DFT results

- iridium (Ir) (space group Fm-3m, cubic), substrate-free layer, 0.96 nm thick, parallel to the (100) plane, 5 monolayers, 300 K, transport along [011]: r2SCAN (remark: not checked against measurements) ballistic conductance per width 20.8 G₀/nm, ballistic conductance per cross-sectional area 1.67 ×10¹⁵ S/m², ratio to the bulk's ballistic conductance per area 0.832, ratio to the bulk's conductivity (at the same constant relaxation time) 0.711
- dimolybdenum nitride (Mo$_{2}$N) (space group I4$_{1}$/amd, tetragonal), substrate-free layer, 0.75 nm thick, parallel to the (101) plane, conduction along [1-1-1] at 300 K, slab of 12 atomic layers cleaved to leave Mo 0.94 Å above the underlying Mo/N plane on each face: PBEsol on rescaled r²SCAN geometries (remark: not checked against measurements) ballistic conductance per width 5.45 G₀/nm, ballistic conductance per cross-sectional area 0.567 ×10¹⁵ S/m², ratio to the bulk's ballistic conductance per area 0.615, ratio to the bulk's conductivity (at the same constant relaxation time) 0.363